r2SCAN+rVV10 gives O-covered Ru(0001) at a coverage of 7.9 O atoms/nm², starting from the clean surface (in-plane supercell area: 0.76 nm2) (remark: this method missed its lab check on level shifts) a work function of 5.89 eV and a Δφ vs. the unmodified surface of 0.81 eV. rev-vdW-DF2 predicts that an adlayer of atomic C on Mo(111) (1.2 nm² cell) (remark: lies above a mixture of thinner and denser layers in rev-vdW-DF2) has a surface work function at 3.3 adsorbates/nm² of 4.41 eV and a mean net charge per adsorbate from Bader analysis, coverage 3.3 per nm² of -1.22 e. rev-vdW-DF2 gives an overlayer of H atoms on C49-TiSi2(021) (Si termination, a < c < b) (periodic surface cell of 1.36 square nanometres) (remark: the surface itself rearranges) a surface work function at 22.1 adsorbates/nm² of 4.56 eV, a mean net charge per adsorbate from Bader analysis, coverage 22.1 per nm² of -0.59 e, a surface work function at 23.6 adsorbates/nm² of 4.64 eV and a mean net charge per adsorbate from Bader analysis, coverage 23.6 per nm² of -0.60 e. RPBE//r2SCAN+rVV10 gives Cl-covered Cu(111) at a coverage of 6.1 Cl atoms/nm², starting from the clean surface (in-plane supercell area: 0.66 nm2) (remark: r2SCAN+rVV10 missed its lab check on level shifts) a work function of 5.12 eV and a Δφ vs. the unmodified surface of 0.46 eV.